Calculated properties

## tetragonal Zr2Pt3NiSi4 (P-4m2, #115), Zn_Ni defect, 1 in every 4 substituted
DFT (r2SCAN) results
density of states N(E) averaged over approximately E_F ± 0.4 eV: 0.322 states/eV per atom